Calculated properties

B2 MgAu (space group Pm-3m, #221)
functional: GGA-PBE
average DOS within approximately ±0.2 eV of the Fermi level: 0.289 states/eV per atom
average band velocity magnitude at EF: 13.36 10⁵ m/s

Pd2Ge (space group P63/mmc, #194)
functional: LDA
average DOS within approximately ±0.2 eV of the Fermi level: 0.508 states/eV per atom

TiVO4 (space group I-4m2, #119), at 12 GPa
functional: GGA-PBE
average DOS within approximately ±0.2 eV of the Fermi level: 0.457 states/eV per atom
spin polarisation in the vicinity of the Fermi level: 90.31 %
highest spin moment of any atom: 1.027 μ_B

Hf3W3Ga2 (space group R32, #155)
functional: RPBE
average DOS within approximately ±0.2 eV of the Fermi level: 1.042 states/eV per atom

hexagonal close-packed ruthenium, +1.5% biaxial strain in the (10-10) plane, other dimensions held
functional: LDA
average DOS within approximately ±0.2 eV of the Fermi level: 0.809 states/eV per atom
average band velocity magnitude at EF: 6.503 10⁵ m/s
strain energy: 14.22 meV atom⁻¹
half-trace of the in-plane stress tensor (compression negative): 12.41 GPa

VSSe, sheet
functional: MS2
remark: doubtful
average DOS within approximately ±0.2 eV of the Fermi level: 0.826 states/eV per atom

Hf3ZrC2N2 (space group I4/mmm), -2.25% biaxial strain in the (001) plane
functional: GGA-PBEsol
average DOS within approximately ±0.2 eV of the Fermi level: 0.214 states/eV per atom
strain energy: 26.98 meV atom⁻¹
half-trace of the in-plane stress tensor (compression negative): -16.91 GPa

TiNbN2 (space group P4/mmm, #123), +1% uniaxial strain along [110]
functional: rev-vdW-DF2
average DOS within approximately ±0.2 eV of the Fermi level: 0.467 states/eV per atom
average band velocity magnitude at EF: 7.799 10⁵ m/s
strain energy: 1.900 meV atom⁻¹
σ_uniaxial (tensile > 0): 5.960 GPa

NaCl-type gadolinium bismuthide, +1.6% biaxial strain in the (111) plane, other dimensions held
functional: r2SCAN+D4
remark: doubtful
average DOS within approximately ±0.2 eV of the Fermi level: 0.091 states/eV per atom
spin polarisation in the vicinity of the Fermi level: 57.65 %

B2 titanium aluminide (space group Pm-3m, #221)
functional: SCAN
average DOS within approximately ±0.2 eV of the Fermi level: 0.946 states/eV per atom
average band velocity magnitude at EF: 3.174 10⁵ m/s

ReTe2, sheet, on the lattice of WTe2
functional: GGA-PBEsol
average DOS within approximately ±0.2 eV of the Fermi level: 0.810 states/eV per atom
spin polarisation in the vicinity of the Fermi level: 61.36 %
highest spin moment of any atom: 0.831 μ_B

Ta3WVC5 (space group Imm2, #44), -1% biaxial strain in the (001) plane
functional: GGA-PBEsol
average DOS within approximately ±0.2 eV of the Fermi level: 0.426 states/eV per atom
strain energy: 4.466 meV atom⁻¹
half-trace of the in-plane stress tensor (compression negative): -7.002 GPa

HgGaSSe, sheet
functional: LDA
average DOS within approximately ±0.2 eV of the Fermi level: 0.335 states/eV per atom

Mo4MnFeB4 (space group P4/m)
functional: GGA-PBEsol
average DOS within approximately ±0.2 eV of the Fermi level: 0.480 states/eV per atom
spin polarisation in the vicinity of the Fermi level: -14.90 %
highest spin moment of any atom: 1.753 μ_B

ZrNb3C4 (space group R-3m, #166), +2% biaxial strain in the (0001) plane
functional: GGA-PBEsol
average DOS within approximately ±0.2 eV of the Fermi level: 0.339 states/eV per atom
strain energy: 15.36 meV atom⁻¹
half-trace of the in-plane stress tensor (compression negative): 10.82 GPa

Ru2NbN2 (space group R3m), on the lattice of Hf2NbN2
functional: LDA
average DOS within approximately ±0.2 eV of the Fermi level: 0.807 states/eV per atom

InB2N2Sb (space group P3m1)
functional: PBEsol+D3(BJ)
average DOS within approximately ±0.2 eV of the Fermi level: 0.128 states/eV per atom

Ge2P2Te, two-dimensional crystal
functional: r2SCAN+D3(BJ)
remark: doubtful
average DOS within approximately ±0.2 eV of the Fermi level: 0.353 states/eV per atom

NbSeS, two-dimensional crystal
functional: r2SCAN+SOC
average DOS within approximately ±0.2 eV of the Fermi level: 0.911 states/eV per atom
average in-plane Young's modulus of the sheet: 90.71 N/m

BaSnO2S (space group P4/mmm, #123)
functional: LDA
remark: doubtful
average DOS within approximately ±0.2 eV of the Fermi level: 0.110 states/eV per atom

shandite Ni3Sn2S2, +1% biaxial strain in the (11-20) plane
functional: r²SCAN
average DOS within approximately ±0.2 eV of the Fermi level: 0.448 states/eV per atom

Hf2WSiC4 (space group P3m1), at 2 GPa
functional: GGA-PBEsol
average DOS within approximately ±0.2 eV of the Fermi level: 0.458 states/eV per atom

VFe3N (space group Pm-3m, #221)
functional: rSCAN
remark: doubtful
average DOS within approximately ±0.2 eV of the Fermi level: 0.623 states/eV per atom
spin polarisation in the vicinity of the Fermi level: -69.25 %
highest spin moment of any atom: 2.275 μ_B

GaInY2N4 (space group P4/mmm)
functional: GGA-PBEsol
remark: doubtful
average DOS within approximately ±0.2 eV of the Fermi level: 0.068 states/eV per atom